Computed values

DFT (r2SCAN) predicts that Rb2Zn2AsP (P-6m2) has an E_g (r2SCAN, no SOC) of 0.87 eV.
r2SCAN+rVV10 gives TlSr₂YCl₈ (P2/m, #10) a shortest Y–Cl distance of 2.62 Å, a shortest Sr–Cl distance of 2.83 Å and a shortest Tl–Cl distance of 3.02 Å.
DFT (r2SCAN) gives Gd3Mg3HgGa2 (P-62m) a number of electrons in occupied 4s states per Ga atom of 1.3, a centroid of the occupied Ga 4s PDOS (E_F = 0) of -6.00 eV, a number of electrons in occupied 4p states per Ga atom of 2.9 and a centroid of the occupied Ga 4p PDOS (E_F = 0) of -1.43 eV.
DFT (r2SCAN) predicts that TaNb14Ir (Cmmm) has a CIE 1976 lightness of 82, an a* value of 1, a color parameter b* of 4 and a colour coordinate C* (CIELAB) of 4.
DFT (r2SCAN) predicts that EuCuP (P6₃/mmc, #194) has a magnetic polarization J of 1.40 T and a spin polarization at the Fermi level of 96 %.
r2SCAN+rVV10 predicts that Hg₂SiSe₄ (I4̄, #82) has a valence-band hole effective mass within the ab plane of 0.62 m_0 and a m_h* along c of 5.3 m_0.
r2SCAN+rVV10 shifted to the HSE06 gap predicts that C₁₄H₁₂AgN₃O₅ (P1̄, #2) has a threshold energy for direct absorption of 1 per micrometer of 3.42 eV, a computed onset energy in excess of the band gap E_g of 0.07 eV, a threshold energy for direct absorption of 10 per micrometer of 4.10 eV, a direct contribution to the absorption coefficient at 589 nm of 0.00 per μm and a limiting efficiency of a 0.5-micrometre-thick solar cell based on the direct absorption spectrum of 1.3 %.
DFT (r2SCAN) gives ScAlGe2 (I4/mmm) (remark: metallic, and in good metals electrons carry most of the heat) a Pugh's ductility index (B/G) of 1.76, a v_l of 5.28 km s⁻¹, a transverse speed of sound of 3.00 km s⁻¹, an average sound speed v_avg of 3.34 km s⁻¹, a Θ_D of 381 K and an amorphous limit of the lattice thermal conductivity of 0.93 W/mK.
DFT (r2SCAN) gives LiHC₂O₂ (P1̄, #2) an electron band mass of 4.10 m_0.
DFT (r2SCAN) gives Sc₄WRu₅ (P4/mmm, #123) a volume-normalized absorption cross section of a small nanosphere in water (400–700 nm) of 12 μm²/μm³ and a volume-normalized absorption cross section of a small nanosphere in water (700–1350 nm) of 5.6 μm²/μm³.
DFT (r2SCAN) predicts that Tb₂Cu(SO₄)₂(OH)₄ (P2₁/c, #14) has a conduction-band density-of-states effective mass of 7.9 m_0, an effective density of states in the conduction band at 300 K of 5.5e+20 cm⁻³, an energy separation to the next conduction band of the same spin of 3.23 eV, a m_h* of 11 m_0, a valence band DOS mass of 7.7 m_0 and an effective density of states in the valence band at 300 K of 5.4e+20 cm⁻³.
DFT (r2SCAN) predicts that Y₅Ir₄Si₁₄ (P2₁/c, #14) has a shortest Ir–Si distance of 2.32 Å, a Si–Si nearest-neighbor distance of 2.39 Å and a shortest Y–Si distance of 2.95 Å.
DFT (r2SCAN) predicts that Ti₃Zn₂Al₂ (Immm, #71) has a zz component of the Zn electric-field-gradient tensor in its principal axis system of 4.02 ×10²¹ V/m², a zinc electric field gradient (EFG) asymmetry parameter of 0.17, an unsigned quadrupole coupling constant (QCC) of Zn of 11.9 MHz, a highest Zn NQR frequency of 3.53 MHz, a zz component of the Al electric-field-gradient tensor in its principal axis system of 2.37 ×10²¹ V/m² and an aluminum electric field gradient (EFG) asymmetry parameter of 0.18.
r2SCAN+rVV10 gives Y2Te3 (R-3m) an in-plane (ab) electron effective mass of 0.42 m_0 and an effective electron mass in the c direction of 0.70 m_0.
r2SCAN with spin–orbit coupling predicts that AlTiTaO6 (P-31c) has a spin splitting of the valence band of 0.00 meV, a spin-splitting coefficient α_VB of 0.00 eV Å, a spin-orbit-induced spin splitting in the conduction band of 0.00 meV and a spin-splitting coefficient α_CB of 0.00 eV Å.
DFT (r2SCAN) gives Zr₂PdPtCu₂Al₂ (P4̄m2, #115) a ΔE_f of -0.71 eV per atom.